amorphous In-Ga-Zn-O (In:Ga:Zn = 2:1:1), Zn atom (bonded to 4 O at 1.88 to 2.06 Å) (the higher in coupling of 2 such), no defects, quench #3 by LAK on r2SCAN geometries (remark: such values missed their lab check; a learned potential made the glass; the sign means little, as η is near 1) → quadrupole coupling C_Q of ⁶⁷Zn 21.4 MHz
Ti2N (dititanium nitride) (P42/mnm), Ni_Ti by DFT (r2SCAN) (remark: not checked against measurements) → solution energy (against bulk Ni and bulk Ti) 2.66 eV